Computed values

## 2H-NbSe2 [#194], Nb-site Mo, 1 out of 8
vdW-DF3-opt2 results
N(E) within ~0.4 eV of E_F: 0.695 states/eV per atom

## Na2CdBr4 [#65], neutral Br monovacancy (4-fold site), 28-atom supercell, elemental reference states
DFT-HSE06 results
remark: doubtful: it includes the strain energy of another functional's geometry
E_form: 3.58 eV

## Y3Fe4Ga4 [#121], neutral Y monovacancy, cell size N_atoms = 33
PBEsol+DMFT results
maximum long-time d-shell magnetic moment in the paramagnetic phase: 1.202 μ_B
largest instantaneous d-shell magnetic moment: 2.100 μ_B

## AgCuAl3 [P-3m1]
SevenNet-l3i5 (machine-learned potential) results
remark: without LO-TO splitting
maximum zone-center phonon frequency (no LO-TO splitting): 311 cm-1